Simulation summary

r2SCAN+rVV10 gives amorphous silver-antimony-selenium (15 at.% Ag, 35 at.% Sb and 50 at.% Se) (remark: a learned potential made the glass; this method failed its lab check; its conductivities tend to be low) a 600 K thermal conductivity by the Allen-Feldman (AF) method of 0.185 W/(m K).